compound & symmetry & theory & average volume per atom [A^3/atom] \\
\hline
LaLuZrGa$_{2}$ & F222, no. 22 & DFT-PBEsol & 24.0 \\
In$_{2}$BSb$_{3}$ & I$\bar{4}$m2, no. 119 & DFT (LDA) & 27.5 \\